Calculated properties

Within r2SCAN+rVV10, GaSe(0001) (P-6m2) on tetragonal BaO2(110), coincidence cell 2 is found to have a work of separation of 0.311 J/m^2, a minimum atom–atom distance between film and substrate of 3.40 Å and an interface dipole potential step ΔV of 0.711 eV.